First-principles data

Calculations on migration of the Cl interstitial in TiO2 (rutile, singly negative) with r2SCAN (remark: r2SCAN's barrier changed by +0.42 eV from the smaller supercell to the larger, so it may not be converged in the cell's size; In r2SCAN another form that isn't compact lies up to 0.5 eV below the one that the barrier counts from; this method missed its lab check) yield a migration energy for three-dimensional diffusion of 1.44 eV.
Calculations on a (001) slab of Sn4AuPd3La2 in P-4m2, #115 (outermost layer Pd, subsurface 2 Sn) with r2SCAN yield a work function Φ of 4.51 eV.
Calculations on a substitutionally disordered alloy of SnS0.119O1.881 in P4_2/mnm, #136 with r2SCAN yield a formation energy of -1.71 eV per atom.
Calculations on a (100) slab of C14H20CuN4O12Zn in P-1, #2 (outermost layer O, subsurface H and HO, from the bulk band edges) with r2SCAN+rVV10 yield an E_vac − E_CBM of 3.99 eV.